1. GdRu4Ga8 (I4/mmm), (001) biaxial strain, ε = -1.5%: PET-OMat-S (machine-learned potential) V/N 16.0 Å³ per atom
2. LiPdZn2 (Fm-3m), 5 GPa: GGA-PBEsol V/N 13.0 Å³ per atom
3. NbWS4 (P-6m2), +1% biaxial strain in the (0001) plane: GFN1-xTB (tight binding) V/N 17.1 Å³ per atom
4. In3GaS4 (I-42m): PET-MAD-S 1.6 (machine-learned potential) V/N 24.6 Å³ per atom